DFT results

free-standing (101) slab of tetragonal (P42/nmc) HfO₂ with 6 cation layers, indexed with a = 3.6 Å, b = 3.6 Å, c = 5.2 Å, no adsorbates, Lu-doped in the first cation layer, 2 Lu on Hf sites and 1 O vacancy per 45 Å² cell by r²SCAN on r²SCAN+rVV10 geometries (remark: the same calculation in r2SCAN+rVV10 missed its lab check; the doped film is only metastable; includes the doped film's leaving its phase with the dopants in the middle) → segregation energy from the film's middle (negative if favorable) -0.023 eV per Lu